First-principles data

Formula; Space group; Method; Volume [Å³/atom]
CSi2; P3m1, #156; PET-OMat-S (machine-learned potential); 13